Calculated properties

We ran GFN1-xTB (tight binding) on GeSi6 [R3m] (+2% biaxial strain in the (0001) plane) and found that its harmonic mean of the directional hole effective masses is 0.311 m_e, its E_strain is 9.287 meV atom⁻¹ and its average in-plane stress (tensile positive) is 3.193 GPa. When monoclinic ordered Ta1.5Nb0.5O5 [Pm] ((001) biaxial strain, ε = +2.4%) is calculated with LDA (remark: doubtful), the harmonic mean of the directional hole effective masses is 5.435 m_e.